Computed values

At the LAK on r2SCAN geometries level, a Ga atom (bonded to 4 O; 3.86 Å from the defect) at interstitial H (charge -1; as H on metal; nearest metals Zn at 1.6 Å, Zn at 1.7 Å, Zn at 3.0 Å, Ga at 3.1 Å and Zn at 3.2 Å) in a-InGaZnO4 (remark: such values missed their lab check; a learned potential made the glass; usually not the lowest form at this charge) shows a quadrupole coupling C_Q of ⁷¹Ga of -7.3 MHz.